InMo [Pm-3m, cubic] by PET-OMat-S (machine-learned potential) → mixing enthalpy (reference states: Mo and In, both in space group Im-3m) 587.3 meV per atom